Calculated properties

| Crystal | Space group | System | Method | Remark | Theoretical E_gap [eV] | experimental value |
|---|---|---|---|---|---|---|
| ludlockite PbFe₄As₁₀O₂₂ | - | -0.5% equibiaxial strain in (001) | r²SCAN | not the ground state | 1.0 | - |
| NSe | P2₁/c | - | DD-r2SCANH | - | 1.7 | - |
| wurtzite cadmium(II) selenide | - | -1.2% strain applied along the [11̄00] axis | LDA | - | 0.3 | unstrained CdSe (P63mc): band gap = 1.7 eV (bulk) |
| Sn₂ZrPbO₆ | P4mm | - | GW (G0W0@r2SCAN) | - | 2.7 | - |